Simulation summary

According to r²SCAN, Sc32Mg16CO15 in R-3m, no. 166 (no spin) has an atomic volume of 17.3 Å³ per atom.